Computed values

[LAK on r²SCAN geometries] low-density a-InGaZnO4 (ρ = 5.53 g/cm³), In atom (neighbours O at 2.05, 2.09, 2.10, 2.16 and 2.20 Å; nearest metal Ga at 3.00 Å; 4.78 Å from the defect) at an O vacancy holding one H (charge 0; as H on metal; the missing O was bonded to 3 In and 1 Zn; nearest metals In at 1.8 Å, Zn at 2.2 Å, In at 2.5 Å, In at 2.7 Å and In at 2.8 Å) (remark: not checked against measurements; a learned potential made the glass; it may ionize in a larger cell; the isotropic part lacks core polarization; this form is never the stable one in HSE06): isotropic ¹¹⁵In HFCC = 42.9 MHz, smallest-magnitude principal value of the ¹¹⁵In hyperfine tensor = 42.2 MHz, middle eigenvalue of the In-115 hyperfine matrix (ordered by magnitude) = 42.5 MHz, principal hyperfine parameter Aii of ¹¹⁵In (largest in magnitude) = 43.9 MHz
[LAK on r²SCAN geometries] amorphous In-Ga-Zn oxide (In:Ga:Zn = 4:1:1), In atom (neighbours O at 2.06, 2.08, 2.12, 2.27 and 2.50 Å; nearest metal In at 3.19 Å; 2.26 Å from the defect) at an O vacancy (charge +1; the missing O was bonded to 3 In and 1 Zn; nearest metals In at 2.0 Å, In at 2.3 Å, Zn at 2.4 Å, In at 2.4 Å and Zn at 3.2 Å) (remark: not checked against measurements; a learned potential made the glass; it may ionize in a larger cell; the isotropic part lacks core polarization; this form is never the stable one in HSE06): isotropic ¹¹⁵In HFCC = 317 MHz, smallest-magnitude principal value of the ¹¹⁵In hyperfine tensor = 306 MHz, middle eigenvalue of the In-115 hyperfine matrix (ordered by magnitude) = 308 MHz, principal hyperfine parameter Aii of ¹¹⁵In (largest in magnitude) = 338 MHz
[HSE06 on r²SCAN geometries] a-InGaZnO (In:Ga:Zn = 5:1:6), metal with the most spin at an O vacancy holding one H (charge 0; with one electron trapped on metals) (remark: not checked against measurements; a learned potential made the glass; this method's Ga and In couplings were 30 to 70% too small in two measured radicals; the isotropic part lacks core polarization; such forms are almost never the stable ones; some sites may ionize in a larger cell; some sites aren't minima in HSE06): isotropic ¹¹⁵In hyperfine coupling (mean over 4 sites where that is In) = 3270 MHz, minimum isotropic ¹¹⁵In hyperfine coupling constant among 4 sites where that atom is In = 1974 MHz, isotropic ¹¹⁵In HFCC (maximum over 4 sites with In as that atom) = 4842 MHz, scatter (1σ) of the isotropic ¹¹⁵In hyperfine coupling (over 4 sites where that is In) = 1203 MHz
[DFT-r2SCAN] a-InGaZnO (In:Ga:Zn = 3:1:2), In atom (neighbours O at 2.05, 2.10, 2.10, 2.20 and 2.20 Å; nearest metal Zn at 2.98 Å; 5.02 Å from the defect) at an O vacancy (charge +1; the missing O was bonded to 3 In and 1 Ga; nearest metals In at 2.0 Å, In at 2.2 Å, In at 2.3 Å, Ga at 2.9 Å and Zn at 3.2 Å) (remark: not checked against measurements; a learned potential made the glass; this method's Ga and In couplings were 30 to 70% too small in two measured radicals; the isotropic part lacks core polarization; this form is never the stable one in HSE06): isotropic ¹¹⁵In HFCC = 33.6 MHz, smallest-magnitude principal value of the ¹¹⁵In hyperfine tensor = 32.2 MHz, middle eigenvalue of the In-115 hyperfine matrix (ordered by magnitude) = 32.4 MHz, principal hyperfine parameter Aii of ¹¹⁵In (largest in magnitude) = 36.3 MHz
[LAK on r²SCAN geometries] amorphous indium-zinc oxide (1:2 In:Zn), In atom (neighbours O at 2.08, 2.09, 2.22 and 2.27 Å; nearest metal Zn at 2.97 Å; 1.92 Å from the defect) with the most spin in its sphere at an O vacancy holding one H (charge 0; as H on metal; the missing O was bonded to 1 In and 3 Zn; nearest metals In at 1.9 Å, Zn at 1.9 Å, In at 2.4 Å, In at 2.6 Å and Zn at 3.2 Å) (remark: not checked against measurements; a learned potential made the glass; it may ionize in a larger cell; the isotropic part lacks core polarization; this form is never the stable one in HSE06): isotropic ¹¹⁵In HFCC = 1737 MHz, smallest-magnitude principal value of the ¹¹⁵In hyperfine tensor = 1682 MHz, middle eigenvalue of the In-115 hyperfine matrix (ordered by magnitude) = 1690 MHz, principal hyperfine parameter Aii of ¹¹⁵In (largest in magnitude) = 1839 MHz
[LAK on r²SCAN geometries] a-InGaZnO (In:Ga:Zn = 1:1:4), In atom (neighbours O at 2.06, 2.14, 2.15, 2.16 and 2.36 Å; nearest metal Zn at 2.99 Å; 5.03 Å from the defect) at an O vacancy (charge +1; the missing O was bonded to 4 Zn; nearest metals Zn at 1.9 Å, Zn at 2.1 Å, Zn at 2.3 Å, Zn at 3.1 Å and In at 3.5 Å) (remark: not checked against measurements; a learned potential made the glass; the isotropic part lacks core polarization; this form is never the stable one in HSE06): isotropic ¹¹⁵In HFCC = 44.4 MHz, smallest-magnitude principal value of the ¹¹⁵In hyperfine tensor = 43.1 MHz, middle eigenvalue of the In-115 hyperfine matrix (ordered by magnitude) = 43.5 MHz, principal hyperfine parameter Aii of ¹¹⁵In (largest in magnitude) = 46.5 MHz
[DFT-r2SCAN] a-InGaZnO (In:Ga:Zn = 3:1:1), In atom (neighbours O at 2.11, 2.15, 2.18 and 2.19 Å; nearest metal Zn at 2.96 Å; 2.11 Å from the defect) at an O vacancy holding one H (charge 0; as H on metal; the missing O was bonded to 3 In; nearest metals In at 1.9 Å, In at 2.1 Å, In at 2.5 Å, Zn at 2.6 Å and In at 3.6 Å) (remark: not checked against measurements; a learned potential made the glass; this method's Ga and In couplings were 30 to 70% too small in two measured radicals; the isotropic part lacks core polarization; this form is never the stable one in HSE06): isotropic ¹¹⁵In HFCC = 1698 MHz, smallest-magnitude principal value of the ¹¹⁵In hyperfine tensor = 1627 MHz, middle eigenvalue of the In-115 hyperfine matrix (ordered by magnitude) = 1630 MHz, principal hyperfine parameter Aii of ¹¹⁵In (largest in magnitude) = 1836 MHz
[LAK on r²SCAN geometries] a-InGaZnO (In:Ga:Zn = 2:1:2), In atom (neighbours O at 2.11, 2.14, 2.15 and 2.30 Å; nearest metal Ga at 2.97 Å; 1.7 Å from the defect) with the most spin in its sphere at an O vacancy (charge +1; the missing O was bonded to 2 In and 1 Ga; nearest metals In at 1.7 Å, In at 2.1 Å, Ga at 2.1 Å, Ga at 3.2 Å and Zn at 3.4 Å) (remark: not checked against measurements; a learned potential made the glass; it may ionize in a larger cell; the isotropic part lacks core polarization; this form is never the stable one in HSE06): isotropic ¹¹⁵In HFCC = 2489 MHz, smallest-magnitude principal value of the ¹¹⁵In hyperfine tensor = 2414 MHz, middle eigenvalue of the In-115 hyperfine matrix (ordered by magnitude) = 2422 MHz, principal hyperfine parameter Aii of ¹¹⁵In (largest in magnitude) = 2632 MHz
[LAK on r²SCAN geometries] amorphous In-Zn oxide (In:Zn = 1:3), metal with the most spin at an O vacancy (charge +1) (remark: not checked against measurements; a learned potential made the glass; the isotropic part lacks core polarization; such forms are almost never the stable ones; most sites may ionize in a larger cell): isotropic ¹¹⁵In hyperfine coupling (mean over 6 sites where that is In) = 3204 MHz, minimum isotropic ¹¹⁵In hyperfine coupling constant among 6 sites where that atom is In = 1987 MHz, isotropic ¹¹⁵In HFCC (maximum over 6 sites with In as that atom) = 4260 MHz, scatter (1σ) of the isotropic ¹¹⁵In hyperfine coupling (over 6 sites where that is In) = 776 MHz
[LAK on r²SCAN geometries] a-InGaZnO (In:Ga:Zn = 1:4:1), In atom (neighbours O at 2.04, 2.08, 2.15, 2.19 and 2.38 Å; nearest metal Ga at 3.11 Å; 4.35 Å from the defect) at an O vacancy (charge +1; the missing O was bonded to 1 In and 2 Ga; nearest metals Ga at 1.8 Å, Ga at 1.9 Å, In at 2.2 Å, Ga at 3.0 Å and Ga at 3.2 Å) (remark: not checked against measurements; a learned potential made the glass; the isotropic part lacks core polarization; this form is never the stable one in HSE06): isotropic ¹¹⁵In HFCC = 52.9 MHz, smallest-magnitude principal value of the ¹¹⁵In hyperfine tensor = 51.7 MHz, middle eigenvalue of the In-115 hyperfine matrix (ordered by magnitude) = 52.4 MHz, principal hyperfine parameter Aii of ¹¹⁵In (largest in magnitude) = 54.5 MHz
[HSE06 on r²SCAN geometries] amorphous In-Ga oxide (In:Ga = 1:2), In atom (neighbours O at 2.05, 2.13, 2.14, 2.21, 2.34 and 2.41 Å; nearest metal In at 3.09 Å; 5.46 Å from the defect) at an O vacancy (charge +1; the missing O was bonded to 2 In and 1 Ga; nearest metals Ga at 1.9 Å, In at 2.1 Å, In at 2.7 Å, Ga at 3.5 Å and Ga at 3.5 Å) (remark: not checked against measurements; a learned potential made the glass; this method's Ga and In couplings were 30 to 70% too small in two measured radicals; the isotropic part lacks core polarization; this form is never the stable one in HSE06): isotropic ¹¹⁵In HFCC = 24.3 MHz, smallest-magnitude principal value of the ¹¹⁵In hyperfine tensor = 22.8 MHz, middle eigenvalue of the In-115 hyperfine matrix (ordered by magnitude) = 23.0 MHz, principal hyperfine parameter Aii of ¹¹⁵In (largest in magnitude) = 27.2 MHz
[HSE06 on r²SCAN geometries] In2O3 (amorphous), In atom (neighbours O at 2.04, 2.09 and 2.19 Å; nearest metal In at 3.19 Å; 2.46 Å from the defect) with the most spin in its sphere at an O vacancy holding one H (charge 0; as H on metal; the missing O was bonded to 3 In; nearest metals In at 2.1 Å, In at 2.5 Å, In at 2.5 Å, In at 3.3 Å and In at 3.6 Å) (remark: not checked against measurements; a learned potential made the glass; it may ionize in a larger cell; this method's Ga and In couplings were 30 to 70% too small in two measured radicals; the isotropic part lacks core polarization; this form is never the stable one in HSE06): isotropic ¹¹⁵In HFCC = 5274 MHz, smallest-magnitude principal value of the ¹¹⁵In hyperfine tensor = 5172 MHz, middle eigenvalue of the In-115 hyperfine matrix (ordered by magnitude) = 5175 MHz, principal hyperfine parameter Aii of ¹¹⁵In (largest in magnitude) = 5476 MHz